Computed values

We ran r2SCAN+rVV10 on Au2Br5I3Tl2 [P1, triclinic] (biaxial ε∥ = +3%, (001) plane) and found that its E_strain is 3.751 meV/atom and its avg. in-plane stress (+ = tension) is 0.525 GPa.
When GaAlN2 [Pmn21] (-1.5% biaxial strain in the (001) plane) is calculated with DFT (PBEsol), the E_strain is 7.440 meV/atom and the avg. in-plane stress (+ = tension) is -7.014 GPa.
When GeSi2 [Imma, orthorhombic] (uniaxially strained by +1% along [010]) is calculated with Tersoff (force field), the E_strain is 0.927 meV/atom and the axial stress under uniaxial loading (tensile positive) is 1.436 GPa.
We ran SCAN on BeTe (beryllium telluride) [F-43m, cubic] (shear strain of +3.38% between the [110] and [001] directions) and found that its E_strain is 4.227 meV/atom and its tangential stress is 1.780 GPa.
We ran CHGNet 0.3.0 (machine-learned potential) on AlAsIn3P3 [Amm2, orthorhombic] ((010) plane strained biaxially by +2.4%, remaining dimensions unchanged) and found that its E_strain is 8.090 meV/atom and its avg. in-plane stress (+ = tension) is 2.055 GPa.
When chalcopyrite silver aluminum telluride ((110) plane strained biaxially by +1.6%, remaining dimensions unchanged) is calculated with MACE-MPA-0+D3(BJ) (machine-learned potential), the E_strain is 4.834 meV/atom and the avg. in-plane stress (+ = tension) is 1.537 GPa.
When Cd2SSe [R3m] (-1.5% biaxial strain in the (0001) plane) is calculated with DFT (r2SCAN), the E_strain is 3.895 meV/atom and the avg. in-plane stress (+ = tension) is -1.398 GPa.
We ran GAM on Hg4Se2Te3Zn [R3m, rhombohedral] (biaxial ε∥ = -2%, (11-20) plane) and found that its E_strain is 4.793 meV/atom and its avg. in-plane stress (+ = tension) is -1.060 GPa.